crystal	case	method	remark	isotropic hyperfine coupling A_iso of the ⁷³Ge nucleus [MHz]	b(⁷³Ge) (hyperfine tensor with A∥ = a + 2b) [MHz]
germanium (Ge)	substitutional platinum impurity (Pt_Ge), at the measured lattice, charge -1, spin 1/2, about Cs symmetry, nucleus: Ge with 4 Ge at 2.45 Å, 6.2 Å from the atom with the most spin, mean of 2 alike	HSE06 hybrid DFT	sensitive to the k-mesh; rough, as it's sensitive to the k-mesh; the isotropic part lacks core polarization	-12.5	-2.06